* Cs2LiCl3 [Pnma]: PBE0 (remark: the crystal is unstable) ESW width vs Li 3.85 V